Computed values

Task: estimate the binary-encounter-Bethe (BEB) theory on G0W0 levels//ωB97X-D3(BJ) result for gaseous MnCp2 (name: bis(cyclopentadienyl)manganese) (remark: not checked against measurements; a ground state's spin is unsure).
Answer: 8 eV total electron ionisation (EI) cross-section 0.275 Å², 10 eV total electron ionisation (EI) cross-section 1.35 Å², 12 eV total electron ionisation (EI) cross-section 2.99 Å², 15 eV total electron ionisation (EI) cross-section 6.21 Å², 20 eV total electron ionisation (EI) cross-section 12.2 Å² and 30 eV total electron ionisation (EI) cross-section 20.8 Å²

Task: estimate the ωB97M-V/SMD//B3LYP-D4 result for the intermediate in the aqueous cleavage of the Sn-O bond of Sn(OH)3-OIn(OH)2(H2O) (a cluster model of an oxide of In, Ga, Zn or Sn, such as IGZO or ITO) by HCl (3 further explicit waters, etchant at 1 mol/L, its parts already together, a path on which the metal first binds the new group; at this point: with the bond whole and a new group other than water on the metal).
Answer: Wiberg index of the scissile Sn–O bond to the leaving group 0.38 and new-bond Sn–Cl Wiberg index 0.54

Task: estimate the r2SCAN result for a Zn atom (neighbours O at 1.88, 1.98 and 2.08 Å; H at 1.60 Å; nearest metal Zn at 2.58 Å; 1.6 Å from the defect) at interstitial H (charge -1; as H on metal; nearest metals Zn at 1.6 Å, Zn at 1.7 Å, Zn at 3.2 Å, Zn at 3.2 Å and Zn at 3.2 Å) in amorphous In-Zn oxide (In:Zn = 1:2) (remark: not checked against measurements; a learned potential made the glass; usually not the lowest form at this charge; without the cell's charged background, about 0.2 eV higher per unit of positive charge; with the core hole its sign may differ).
Answer: initial-state chemical shift of the Zn 1s binding energy from its mean in the defect-free film 0.56 eV and initial-state ΔBE(Zn 1s) vs. the same atom without the defect 0.25 eV

Q: What does r2SCAN ΔSCF on r2SCAN+rVV10 geometries give for a surface O atom (bonded to H and Hf; accepting an H bond from N; level with the adsorbate-free surface's top heavy atom) beside reacted Zr(NMe2)4 (turned into C8H26N4Zr (with H2 from the slab, on O)) on hydroxylated monoclinic HfO2(-111), with 2.3 terminal OH, 2.3 bridging OH and 2.3 H2O per nm² (coverage 0.76 per nm²) (remark: its lab check passed, but had no case like this; other products may be lower)?
A: The O 1s binding energy (referenced to the vacuum level of the adsorbate-free surface, calibrated to one measured line) is 535.52 eV, the O 1s chemical shift referenced to the substrate's own O 1s line is 0.78 eV, the initial-state contribution to the O 1s core-level shift relative to the substrate peak is -0.18 eV and the final-state contribution to the O 1s core-level shift relative to the substrate peak is 0.96 eV.

Task: estimate the BEEF-vdW on rev-vdW-DF2 geometries result for an ordered monolayer of the alkene C20H40 (Si-H* + R-CH=CH2 → Si-CH2CH2R*, R = octadecyl) on H–Si(110) (one H on each surface Si) (grafting density 3.19 molecules/nm², 2 per simulation cell) (remark: not checked against measurements).
Answer: monolayer formation energy per molecule from the uncoated substrate and the vapor (negative values favorable) -2.36 eV

Task: estimate the r2SCAN+rVV10 result for the reaction CH3* + H* → CH4(g) (recombinative desorption) at two bonded surface atoms (Ga-CH3 and Sb-H) on otherwise clean GaSb(110) surface (slab model with a 1.58 nm² lateral cell) (remark: not checked against measurements).
Answer: ΔE to the non-interacting products (reaction energy) -0.36 eV, ΔE_rxn (adsorbed products, before desorption) -0.53 eV and energy required to desorb the gaseous product 0.18 eV

Task: estimate the DD-RSH-CAM result for Cl on Sb's site in Al8SbAs7 in F-43m (an ordered alloy) (remark: a charge may not be stable).
Answer: charge-state transition level (2+/+) referenced to the VBM 1.34 eV, charge-state transition level (2+/+) under the CBM 0.44 eV, charge-state transition level (+/0) referenced to the VBM 1.45 eV and charge-state transition level (+/0) under the CBM 0.34 eV

Task: estimate the ωB97M-V with measured sublimation enthalpies result for the reaction Cu(dmap)2(g) + 2 Al(CH3)3(g) → Cu(s) + 2 Al(dmap)(CH3)2(g) + 2 CH3(g) (dmap: 1-dimethylamino-2-propoxide) (remark: this method missed its lab check).
Answer: enthalpy change of the reaction at 298 K -1.34 eV

Q: What does HSE06-D3(BJ)//r2SCAN+rVV10 give for the etch step *YF3 + HF(g) → *YF3-F + H (on 1 O), where F is shared with Y (HF splitting its H-F bond) on fluorinated Ia-3 Y2O3(111) carrying 9.3 F per square nanometre (simulation box with 1.94 nm² in-plane area) (remark: not checked against measurements; the surface has many forms, and lower ones may exist)?
A: The activation energy from the adsorbed state is 1.02 eV, the barrier height relative to the separated reactants is 0.22 eV and the activation energy of the reverse reaction is 0.14 eV.

Q: What does r2SCAN+rVV10 give for GaN(0001) with three Cl for every four top Ga atoms and adsorbed O3 (not dissociated, surface concentration 0.95E14 cm-2) (remark: not checked against measurements; distant slab atoms move, so it may depend on the cell's size; the slab has an unscreened polarization field; at best metastable, as a reacted form is lower in r2SCAN+rVV10)?
A: The adsorption energy (negative if bound) is -0.32 eV.

Q: What does PBEsol on r2SCAN geometries give for Mg on W's site in amorphous WSi2 (mean over sites) (remark: not checked against measurements; a learned potential made the glass)?
A: The ΔE_sub, reference: bulk Mg, bulk W is 1.29 eV.

Task: estimate the HSE06//r2SCAN+rVV10 result for the reaction O(surface) + H2S(g) → S(surface) + H2O(g) on initially bare α-Al2O3(0001), after replacing 10.2 O per nm² by S (periodic surface cell, 1.37 nm² in area) (remark: not checked against measurements; a rebuilt layer, which a real surface needn't reach).
Answer: average reaction energy from zero to this coverage 0.71 eV and incremental reaction energy, averaged from 7.3 per nm² up to this coverage 1.08 eV